Calculated properties

GeSiCSn in Pmm2, B_C (next to 4 Sn), 1 in 8 by r2SCAN meta-GGA -> density of states within about 0.4 eV of the Fermi level 0.104 states/eV per atom
Au2ZnAl2 in Pmmn by GGA-PBEsol -> energy of formation -0.36 eV per atom
TaNb2N3 in Imm2, V substituting for Nb (site 2 of 2), 1 in 8 by GGA-PBEsol -> substitution energy 0.31 eV
Hg2GeSiP4 in I-4 by MACE-MPA-0+D3(BJ) (machine-learned potential) -> bulk modulus 86 GPa